Calculated properties

Q: What does PBEsol, harmonic give for CsZnSb (P63/mmc) (element: Cs)?
A: The 1D u<sub>rms</sub> (Cs, 298 K, PBEsol) is 0.163 angstrom.

Q: What does PBEsol, harmonic give for CsCdAs (P63/mmc) (element: Cs)?
A: The 1D u<sub>rms</sub> (Cs, 298 K, PBEsol) is 0.165 angstrom.